First-principles data

compound & space group & case & method & remark & result \\
\hline
MgY$_2$NiCu & Cmmm, no. 65 & - & optB86b-vdW & - & average volume per atom 20.5 Å³/atom \\
SnNbTe$_4$ & P-6m2, no. 187 & - & rev-vdW-DF2 & - & ΔH$_f$ -0.17 eV atom⁻¹ \\
MgZnO$_2$ & P3m1, no. 156 & ε_[11-20] = +1.5%, uniaxial & DFT-PBEsol & - & ⟨ε$_⊥$⟩ -0.570 % \\
Al$_4$As$_3$Sb & Cm, no. 8 & +3% (010) biaxial strain & HSE06@PBE & - & computed VBM–CBM gap 1.28 eV \\
ZrSnTe$_4$ & P-3m1, no. 164 & - & DFT-r2SCAN & doubtful: it includes the strain energy of another functional's geometry & ΔH$_f$ -0.60 eV atom⁻¹ \\
NbTi3Si4 & Pm & - & PET-OMAD-S (machine-learned potential) & - & average volume per atom 14.6 Å³/atom \\
ScYAl2O6 & P-3m1 & - & DFT-PBE & - & a-axis lattice constant 3.360 Å; length of lattice vector c 11.57 Å; mass density 4.165 g cm⁻³; mean nearest-neighbour distance 1.940 Å; minimum first-shell coordination distance d$_{min}$ of O 1.848 Å; maximum first-shell O–neighbour separation r$_{max}$ 1.940 Å \\
Pb$_4$SSe$_3$ & P4/mmm, no. 123 & ε_[001] = -3%, uniaxial & DFT-PBEsol & - & lowest optical phonon frequency at Γ (imaginary shown as negative) 11.11 1/cm \\
GeSi$_2$C$_2$Sn & Imm2, no. 44 & ε_[010] = +1%, uniaxial & DFT-PBEsol & - & a-axis lattice constant 3.106 Å; length of lattice vector b 11.52 Å; length of lattice vector c 4.967 Å; mass density 5.075 g cm⁻³; mean nearest-neighbour distance 2.048 Å; minimum first-shell coordination distance d$_{min}$ of Ge 2.470 Å \\
SnGeSe$_2$ & R-3m, no. 166 & +1.5% (11-20) biaxial strain & DFT-PBE & - & out-of-plane strain ε$_⊥$ for the (11-20) orientation -0.920 % \\
PdPt5GeSi5 & Pmm2 & - & LAK & - & N(E) within ~0.4 eV of E$_F$ 0.152 states/eV per atom \\
NbTeSe & - & sheet & DFT (LDA) & doubtful & E$_{vac}$ − E$_F$ 5.28 eV \\